Crystal & Symmetry & Method & Theoretical smallest direct band-gap energy E$_{g}$,dir [eV] & Theoretical E$_{g}$^SOC [eV] \\
\hline
calcium copper platinum oxide Ca$_{7}$CuPt$_{2}$O$_{12}$ & C2 & HSE06 & 3.18 & 3.11 \\